According to HSE06, the Na₂UO₅B(110) surface (Cmcm) (terminated by O over O, from the bulk band edges) has an ionization energy of 5.62 eV. According to r²SCAN, the (101) surface of SrMn2As2 (I4/mmm) (ending in As over Mn, from the bulk band edges) has an ionization energy of 4.64 eV. According to r²SCAN, the (112̄0) facet of calcium bismuth oxide CaBiO₃ (R3) (terminated by O over O and O, from the bulk band edges) has an ionization energy of 5.41 eV. According to r²SCAN, the Al₂MnSe₂S₂(010) surface (C2) (terminated by half a layer of Al over 2 Se, from the bulk band edges) has an ionization energy of 7.47 eV. According to HSE06, the (0001) facet of barium scandium oxide Ba₃Sc₄O₉ (R3̄m) (terminated by Sc over 3 O, from the bulk band edges) has an ionization energy of 2.79 eV. At the r²SCAN level, the Al₂SrSiO₃N₂(001) surface (P2₁2₁2₁) (terminated by O over SrAlO, from the bulk band edges) shows an ionization energy of 5.24 eV. At the HSE06 level, the paraelectric hexagonal MnYO₃(101̄1) surface (P6₃/mmc) (terminated by half a layer of Y over 2 O, from the bulk band edges) shows an ionization energy of 4.61 eV. According to r²SCAN+rVV10, the (10-10) surface of AcCl3 (P63/m) (ending in Cl over Cl and Ac, from the bulk band edges) has an ionization energy of 8.15 eV. According to r²SCAN, the monoclinic NbAlO₄(010) surface (C2/m) (terminated by NbAlO4 over NbAlO4, from the bulk band edges) has an ionization energy of 7.31 eV. At the HSE06 level, the (010) facet of calcium gallium arsenide Ca₃Ga₂As₄ (Pnnm) (terminated by Ca over As, from the bulk band edges) shows an ionization energy of 3.06 eV. At the HSE06 level, the (100) surface of cubic RbNiF3 (Pm-3m) (ending in RbF over NiF2, from the bulk band edges) shows an ionization energy of 6.29 eV. According to HSE06, the ordered Hf₀.₅Ti₀.₅O₂(001) surface (I4̄m2) (terminated by O over Hf, from the bulk band edges) has an ionization energy of 7.57 eV. According to HSE06, the (101̄0) facet of zinc telluride ZnTe (P6₄22) (terminated by half a layer of Zn₂Te₂ over ZnTe, from the bulk band edges) has an ionization energy of 5.34 eV. Experimentally, ZnTe (F-43m) has an ionisation energy of 5.79 eV. According to HSE06, the high-temperature LaBO₃(101̄) surface (terminated by 2 O over B, from the bulk band edges) has an ionization energy of 6.93 eV. At the HSE06 level, the SnHg₂S₂Br₂(100) surface (P2₁/c) (terminated by Br over Hg, from the bulk band edges) shows an ionization energy of 6.43 eV. At the r²SCAN level, the (010) surface of Ag3AsS4 (Pmn21) (ending in 2 S over 2 Ag, from the bulk band edges) shows an ionization energy of 5.81 eV.